Calculated properties

compound, case, method, remark, result
one Cd atom on a substrate-free GaS single layer with an isolated S vacancy in the uppermost S plane, -, rev-vdW-DF2 on r²SCAN+rVV10 geometries, the same calculation in r2SCAN+rVV10 missed its lab check, "saddle-point energy for passing through, measured from the free-atom limit 1.83 eV; energy at the top of the pass-through path measured from the adatom state on the pristine monolayer 1.94 eV"
"one Pt atom on free-standing pristine monolayer WSe2 in the 1H phase, under 2% biaxial tension", -, rev-vdW-DF2 on r²SCAN+rVV10 geometries, the same calculation in r2SCAN+rVV10 missed its lab check; the top is a crossing of two electronic states, "saddle-point energy for passing through, measured from the free-atom limit -1.03 eV"
"In adatom on freestanding 1H-MoS2 (monolayer, ε = 6% biaxial tension) with one S vacancy on each side, nearest to each other", -, rev-vdW-DF2 on r²SCAN+rVV10 geometries, the same calculation in r2SCAN+rVV10 missed its lab check; the saddle is unconfirmed, "saddle-point energy for passing through, measured from the free-atom limit -1.59 eV; energy at the top of the pass-through path measured from the adatom state on the pristine monolayer 0.52 eV"
"single S atom + free-standing monolayer h-BN with a 6-atom, one-ring pore and 6 rim atoms each terminated by one H", -, HSE06-D3(BJ) on r²SCAN+rVV10 geometries, "r2SCAN+rVV10 missed the one such barrier measured; bonds of the sheet break open; partly strain, at r2SCAN+rVV10's lattice constant", E(TS) − E(sheet) − E(free atom) for passage through the sheet 1.07 eV; TS energy for passing through the layer relative to the pristine-layer adatom 1.84 eV
one Se atom on free-standing graphene with a 21.8° tilt boundary of pentagons and heptagons, -, r²SCAN+rVV10, r2SCAN+rVV10 missed the one such barrier measured; bonds of the sheet break open, E(TS) − E(sheet) − E(free atom) for passage through the sheet 6.15 eV
Y adatom on suspended single-layer 1H-MoS2 with a single Re_Mo substitution, -, rev-vdW-DF2 on r²SCAN+rVV10 geometries, the same calculation in r2SCAN+rVV10 missed its lab check, "saddle-point energy for passing through, measured from the free-atom limit 0.52 eV; energy at the top of the pass-through path measured from the adatom state on the pristine monolayer 3.05 eV"
one Ga atom on a free-standing octahedral (1T) HfSe2 monolayer missing one Se atom from the upper face and a nearest Se atom from the lower face, -, HSE06+rVV10 on r²SCAN+rVV10 geometries, the same calculation in r2SCAN+rVV10 missed its lab check; may not be converged; the empty opening is metastable, "saddle-point energy for passing through, measured from the free-atom limit -2.56 eV; energy at the top of the pass-through path measured from the adatom state on the pristine monolayer -0.36 eV"
V adatom on free-standing O-doped 1H-WSe2 monolayer (one upper-face Se replaced by O), -, HSE06+rVV10 on r²SCAN+rVV10 geometries, the same calculation in r2SCAN+rVV10 missed its lab check; the path crosses beside the opening, "saddle-point energy for passing through, measured from the free-atom limit 0.40 eV; energy at the top of the pass-through path measured from the adatom state on the pristine monolayer 1.62 eV"
one O atom on free-standing monolayer h-BN with a 21.8° tilt grain boundary of pentagons and heptagons containing B–B bonds, "the relaxed defect's two sides differ, and one is called the upper", rev-vdW-DF2 on r²SCAN+rVV10 geometries, "r2SCAN+rVV10 missed the one such barrier measured; bonds of the sheet break open; partly strain, at r2SCAN+rVV10's lattice constant", "E(TS) − E(sheet) − E(free atom) for passage through the sheet -4.95 eV; energy at the penetration saddle point, ½ O2 reference -1.89 eV; TS energy for passing through the layer relative to the pristine-layer adatom -3.01 eV"
one O atom on free-standing graphene with a Stone-Wales defect, -, r²SCAN+rVV10, r2SCAN+rVV10 missed the one such barrier measured; bonds of the sheet break open, "E(TS) − E(sheet) − E(free atom) for passage through the sheet -1.15 eV; energy at the penetration saddle point, ½ O2 reference 1.66 eV; TS energy for passing through the layer relative to the pristine-layer adatom 0.65 eV"
one Br atom on free-standing graphene with a V_6 pore whose 6 edge carbons are each capped by one H, -, HSE06-D3(BJ) on r²SCAN+rVV10 geometries, "r2SCAN+rVV10 missed the one such barrier measured; partly strain, at r2SCAN+rVV10's lattice constant", "E(TS) − E(sheet) − E(free atom) for passage through the sheet 1.38 eV; energy at the penetration saddle point, ½ Br2 reference 2.53 eV; TS energy for passing through the layer relative to the pristine-layer adatom 1.96 eV"
one magnesium atom on an unsupported 1H-MoTe2 monolayer with a pair of tellurium vacancies stacked directly above one another in the two faces, -, RPBE on r²SCAN+rVV10 geometries, the same calculation in r2SCAN+rVV10 missed its lab check; may not be converged, "saddle-point energy for passing through, measured from the free-atom limit 0.05 eV; energy at the top of the pass-through path measured from the adatom state on the pristine monolayer 0.06 eV"
one Fe atom on free-standing monolayer 1H-MoSe2 with a vacancy of one Mo and all its six Se neighbours, -, HSE06+rVV10 on r²SCAN+rVV10 geometries, the same calculation in r2SCAN+rVV10 missed its lab check; the empty opening is metastable, "saddle-point energy for passing through, measured from the free-atom limit -4.04 eV; energy at the top of the pass-through path measured from the adatom state on the pristine monolayer -3.31 eV"
"Au single atom on pristine 1T-phase PtSe2 monolayer, free-standing", -, RPBE on r²SCAN+rVV10 geometries, the same calculation in r2SCAN+rVV10 missed its lab check; may not be converged, "saddle-point energy for passing through, measured from the free-atom limit 1.11 eV"
one Si atom on free-standing monolayer h-BN with a 21.8° tilt grain boundary of pentagons and heptagons containing B–B bonds, "the relaxed defect's two sides differ, and one is called the upper", RPBE-D3(0) on r²SCAN+rVV10 geometries, "r2SCAN+rVV10 missed the one such barrier measured; bonds of the sheet break open; partly strain, at r2SCAN+rVV10's lattice constant", E(TS) − E(sheet) − E(free atom) for passage through the sheet 0.49 eV; TS energy for passing through the layer relative to the pristine-layer adatom 1.15 eV
"one F atom on free-standing monolayer h-BN with a 21.8° tilt boundary of pentagons and heptagons, with N-N bonds", "the relaxed defect's two sides differ, and one is called the upper", RPBE-D3(0) on r²SCAN+rVV10 geometries, "r2SCAN+rVV10 missed the one such barrier measured; bonds of the sheet break open; partly strain, at r2SCAN+rVV10's lattice constant", "E(TS) − E(sheet) − E(free atom) for passage through the sheet 1.10 eV; energy at the penetration saddle point, ½ F2 reference 2.07 eV; TS energy for passing through the layer relative to the pristine-layer adatom 2.89 eV"